Simulation summary

Hf5Sn3B (space group P63/mcm) / r2SCAN / volumetric mass density: 11.80 g cm⁻³ / energy relative to competing phases: -50 meV per atom / E_coh per atom: 5.90 eV atom⁻¹ / N(E_F): 0.50 per eV per atom
cubic Cd3BeSe4 (space group P-43m) / HSE06 / calculated E_g^dir: 2.12 eV